{"formula": "quartz (SiO2)", "sg": "P3221, no. 154", "case": "+1.5% [0001] uniaxial strain", "xc": "DFT (r2SCAN)", "lowest zone-center optical phonon frequency (negative if imaginary) [cm-1]": 127.6, "orientation-averaged phonon thermal conductivity at 300 K [W m-1 K-1]": 6.246, "300 K lattice thermal conductivity (LTC) transverse to the c axis [W m-1 K-1]": 4.924, "κph ∥ c at 300 K [W m-1 K-1]": 8.889, "average lattice thermal conductivity of the isotopically pure crystal at 300 K [W m-1 K-1]": 6.260, "experiment": "unstrained SiO2 (low quartz, P3121): thermal conductivity = 10 W/(m K) (single crystal, along c, 298 K); unstrained SiO2 (quartz, P3121): thermal conductivity = 8.8 W/(m K) (283 K, soil constituent), thermal conductivity = 6.69 W/(m K) (single crystal, in the basal plane, approximate value)"}
{"formula": "Cu2IrMg", "sg": "P4/mmm", "xc": "DFT-PBEsol", "remark": "without LO-TO splitting", "ω_max(Γ) [cm-1]": 330}
{"formula": "cubic Cu1 Ga1 Mg1 Pt1", "sg": "F-43m, no. 216", "xc": "optPBE-vdW", "remark": "without LO-TO splitting", "ω_max(Γ) [cm-1]": 276}
{"formula": "monoclinic Li2 O3 Pb1", "sg": "C2/c, no. 15", "xc": "DFT-PBEsol", "calculated min. direct gap [eV]": 1.313}
{"formula": "SrMgSi3", "sg": "I-4m2", "case": "on the lattice of SrMgAl3", "xc": "hybrid DFT (HSE06)", "calculated E_gap [eV]": 0.00}
{"formula": "cubic Al1 Au1 Zr1", "sg": "F-43m, no. 216", "xc": "LAK", "enthalpy of formation [eV atom⁻¹]": -0.58}
{"formula": "tetragonal Nb1 Sn1 Ti2", "sg": "P4/mmm, no. 123", "xc": "DFT (r2SCAN)", "resistivity ρ at 300 K [micro-ohm cm]": 31.5}
{"formula": "tetragonal Au1 Ge1 Zr4", "sg": "I422, no. 97", "xc": "r²SCAN+SOC", "enthalpy of formation [eV atom⁻¹]": -0.60}
{"formula": "orthorhombic As2 Fe1 O1", "sg": "Pmc21, no. 26", "xc": "r²SCAN+D3(BJ)", "harmonic average of the effective mass of holes over crystal directions [m₀]": 4.104, "highest spin magnetic moment among all atomic sites [μ_B]": 3.181}
{"formula": "Ti2Si3", "sg": "P63/mmc", "xc": "DFT-PBEsol", "calculated E_gap [eV]": 0.00}
{"formula": "trigonal ordered Mg0.5Cd0.5S0.5Se0.5", "sg": "P3m1, no. 156", "case": "+3% equibiaxial strain in (0001), other strain components zero", "xc": "PET-MAD-S 1.6+D3(BJ) (machine-learned potential)", "strain energy [meV/atom]": 17.02, "average of the two in-plane principal stresses (tension taken as positive) [GPa]": 3.377}
{"formula": "tetragonal P1 Pb1 Sr1", "sg": "P4/nmm, no. 129", "case": "external pressure of 4.5 GPa", "xc": "hybrid DFT (HSE06)", "lowest zone-center optical phonon frequency (negative if imaginary) [cm-1]": 42.12}
{"formula": "tetragonal Ag1 Au2 In2 Ni1", "sg": "P-4m2, no. 115", "xc": "optB88-vdW", "DOS within ~0.2 eV of EF [states/eV per atom]": 0.511}
{"formula": "triclinic CaGe2O5", "case": "+1% biaxial strain parallel to (100)", "xc": "DFT (r2SCAN)", "remark": "without LO-TO splitting", "ω_max(Γ) [cm-1]": 857}
{"formula": "rhombohedral ordered In0.25Ga0.25Al0.5N", "sg": "R3m, no. 160", "case": "-3.6% biaxial strain parallel to (0001)", "xc": "PBE0", "calculated min. direct gap [eV]": 2.672}
{"formula": "SrGe", "sg": "P21/m", "xc": "DFT (r2SCAN)", "calculated E_gap [eV]": 0.00}
{"formula": "ZrSi2", "sg": "Cmcm", "case": "at 9 GPa", "xc": "hybrid DFT (HSE06)", "calculated E_gap [eV]": 0.00, "experiment": "ZrSi2 (Cmcm) at ambient pressure: band gap = 0 eV (metallic, no gap)"}
{"formula": "orthorhombic ordered HgSe0.2Te0.8", "sg": "Imm2, no. 44", "case": "fixed Cd5SeTe4 cell", "xc": "DFT (r2SCAN)", "average nearest-neighbor distance [Å]": 2.762, "avg. NN distance at the Hg site (4 neighbors) [Å]": 2.804}
{"formula": "LiBa2AgAs2", "sg": "P-6m2", "xc": "hybrid DFT (HSE06)", "remark": "doubtful", "CBM effective mass [m₀]": 0.37}
{"formula": "Pt2S3Se", "sg": "Pm", "case": "on the lattice of Sn2S3Se", "xc": "r²SCAN+rVV10", "lowest zone-center optical phonon frequency (negative if imaginary) [cm-1]": 99.20}
{"formula": "BaSrBr2I2", "sg": "Imma", "xc": "PET-OMat-S (machine-learned potential)", "highest zone-center phonon frequency of the computed cell [cm-1]": 137.1}
{"formula": "tetragonal Pb1 Se2", "sg": "I4/mcm, no. 140", "case": "-1.5% [100] uniaxial strain", "xc": "PET-OMAD-S (machine-learned potential)", "remark": "without LO-TO splitting", "ω_max(Γ) [cm-1]": 251}
{"formula": "cinnabar CdTe", "sg": "P3121", "xc": "B1WC", "calculated E_gap [eV]": 0.99, "experiment": "CdTe (zincblende, F-43m): band gap = 1.56 eV (300 K)"}
{"formula": "monoclinic O6 Pb1 Se2", "sg": "P21/c, no. 14", "xc": "DFT-PBEsol", "highest zone-center phonon frequency of the computed cell [cm-1]": 798.1}